Calculated properties

| Crystal | Space group | Case | Functional | Remark | 1/(e·abs(mean R_H)) at 295 K [×10²² cm⁻³] | μ_H(295 K) per nm of mean free path [cm²/Vs] |
|---|---|---|---|---|---|---|
| Li2AuTl | F-43m | r2SCAN structure | r2SCAN + Boltzmann transport with a constant mean free path | this method missed its lab check; the lattice has imaginary phonons at 295 K in one or more functionals | 10.5 | 0.560 |
| Sc3OsC4 | C2/m | r2SCAN structure, axes b < c < a | r2SCAN+SOC + Boltzmann transport with a constant mean free path | the same calculation in r2SCAN missed its lab check; may not be converged; so anisotropic that a polycrystal's value can lie far from the mean | 0.671 | 2.90 |
| C49 TiSi2 | Cmcm | r²SCAN geometry, a < c < b setting | HSE06 + Boltzmann transport with a constant mean free path | the same calculation in r2SCAN missed its lab check; so anisotropic that a polycrystal's value can lie far from the mean | 2.02 | 1.32 |
| NbPS | Immm | r2SCAN structure, axes a < b < c | r2SCAN+SOC + Boltzmann transport with a constant mean free path | the same calculation in r2SCAN missed its lab check; so anisotropic that a polycrystal's value can lie far from the mean | 1.32 | 2.05 |
| fluorite-type LuH2 | - | r2SCAN-optimized geometry | r2SCAN + Boltzmann transport with a constant mean free path | this method missed its lab check | 45.5 | 0.0987 |
| AuCd3 | P63cm | r2SCAN-optimized geometry | r2SCAN+SOC + Boltzmann transport with a constant mean free path | the same calculation in r2SCAN missed its lab check | 5.28 | 0.701 |
| Zr2CuSi4 | Cmcm | r2SCAN-relaxed structure, c < a < b | LAK + Boltzmann transport with a constant mean free path | the same calculation in r2SCAN missed its lab check; so anisotropic that a polycrystal's value can lie far from the mean | 0.879 | 3.02 |
| LaPt2Si2 | P4/nmm | r2SCAN-optimized geometry | r2SCAN+SOC + Boltzmann transport with a constant mean free path | the same calculation in r2SCAN missed its lab check; the mean Hall coefficient's sign depends on the scattering that is assumed; so anisotropic that a polycrystal's value can lie far from the mean | 3.45 | 1.25 |
| CsCl-type YRh | - | r2SCAN-optimized geometry | LAK + Boltzmann transport with a constant mean free path | the same calculation in r2SCAN missed its lab check; the mean Hall coefficient's sign depends on the scattering that is assumed | 21.8 | 0.195 |
| RhBe | Pm-3m | r2SCAN structure | r2SCAN+SOC + Boltzmann transport with a constant mean free path | the same calculation in r2SCAN missed its lab check | 4.45 | 2.58 |
| TaIr | Pmma | r2SCAN-optimized geometry with lattice parameters b < c < a | r2SCAN + Boltzmann transport with a constant mean free path | this method missed its lab check; the bands' parts of the mean Hall coefficient nearly cancel, so unequal scattering could change even its sign | 16.1 | 0.436 |
| HfRhGe | Pnma | DFT-r2SCAN optimised structure, b_0 < a_0 < c_0 | LAK + Boltzmann transport with a constant mean free path | the same calculation in r2SCAN missed its lab check | 8.31 | 0.452 |
| orthorhombic CuS | - | r2SCAN-optimized geometry with lattice parameters a < b < c | PBEsol + Boltzmann transport with a constant mean free path | the same calculation in r2SCAN missed its lab check; so anisotropic that a polycrystal's value can lie far from the mean | 1.31 | 2.16 |
| CaNiGeH | P4/nmm | r2SCAN-optimized geometry | PBEsol + Boltzmann transport with a constant mean free path | the same calculation in r2SCAN missed its lab check; so anisotropic that a polycrystal's value can lie far from the mean | 2.27 | 1.81 |
| D023-ZrGa3 | I4/mmm | r2SCAN structure | LAK + Boltzmann transport with a constant mean free path | the same calculation in r2SCAN missed its lab check; so anisotropic that a polycrystal's value can lie far from the mean | 8.57 | 0.389 |
| CoAs2 | Pnnm | r2SCAN structure, axes c < a < b | LAK + Boltzmann transport with a constant mean free path | the same calculation in r2SCAN missed its lab check; so anisotropic that a polycrystal's value can lie far from the mean | 8.02 | 0.329 |
| RhGa3 | P42/mnm | r2SCAN-optimized geometry | LAK + Boltzmann transport with a constant mean free path | the same calculation in r2SCAN missed its lab check | 1.15 | 0.833 |
| Sc3Rh5B2 | P4/mbm | r2SCAN structure | LAK + Boltzmann transport with a constant mean free path | the same calculation in r2SCAN missed its lab check; so anisotropic that a polycrystal's value can lie far from the mean | 0.582 | 5.77 |
| MoAl12 | Im-3 | r2SCAN-optimized geometry | LAK + Boltzmann transport with a constant mean free path | the same calculation in r2SCAN missed its lab check | 1.26 | 2.25 |
| Sc5Sn3 | P63/mcm | r2SCAN-optimized geometry | r2SCAN + Boltzmann transport with a constant mean free path | this method missed its lab check | 1.23 | 1.38 |
| 1T-RhTe2 | P-3m1 | r2SCAN structure | LAK + Boltzmann transport with a constant mean free path | the same calculation in r2SCAN missed its lab check; without dispersion, so weakly bound layers or chains may lie too far apart | 2.90 | 1.51 |
| SrZn5 | Pnma | r2SCAN-optimized geometry with lattice parameters b < c < a | HSE06 + Boltzmann transport with a constant mean free path | the same calculation in r2SCAN missed its lab check | 1.51 | 2.10 |
| Ni2SbTe2 | P63/mmc | r2SCAN structure | r2SCAN + Boltzmann transport with a constant mean free path | this method missed its lab check; without dispersion, so weakly bound layers or chains may lie too far apart; the bands' parts of the mean Hall coefficient nearly cancel, so unequal scattering could change even its sign; so anisotropic that a polycrystal's value can lie far from the mean | 3.97 | 0.751 |
| YB6 | Pm-3m | r2SCAN-optimized geometry | r2SCAN+SOC + Boltzmann transport with a constant mean free path | the same calculation in r2SCAN missed its lab check | 2.72 | 1.49 |